First-principles data

Crystal  Symmetry  Method  Result
HTT La2NiO4  -  r2SCAN+U  electron DOS mass m_de 0.59 m0; effective density of states at the conduction band edge at 300 K 1.1e+19 cm⁻³; splitting between the lowest CB and the next like-spin CB 1.22 eV; effective hole mass 1.0 m0; m_h* (DOS) 2.9 m0; N_V (300 K) 1.3e+20 cm⁻³
hexagonal Cs3AuO  P63/mmc, #194  r2SCAN+rVV10  electron DOS mass m_de 1.3 m0; effective density of states at the conduction band edge at 300 K 3.9e+19 cm⁻³; energy distance from the lowest conduction band to the next 0.34 eV; effective hole mass 14 m0; m_h* (DOS) 16 m0; N_V (300 K) 1.6e+21 cm⁻³
monoclinic C9H11Cl3N6Pt  P21/m, #11  r2SCAN+rVV10  electron DOS mass m_de 19 m0; effective density of states at the conduction band edge at 300 K 2e+21 cm⁻³; energy distance from the lowest conduction band to the next 0.00 eV; effective hole mass 11 m0; m_h* (DOS) 11 m0; N_V (300 K) 9.6e+20 cm⁻³
rhombohedral CaPtH6  R-3m, #166  DFT-r2SCAN  electron DOS mass m_de 1.5 m0; effective density of states at the conduction band edge at 300 K 4.6e+19 cm⁻³; energy distance from the lowest conduction band to the next 2.75 eV; effective hole mass 0.48 m0; m_h* (DOS) 0.87 m0; N_V (300 K) 2e+19 cm⁻³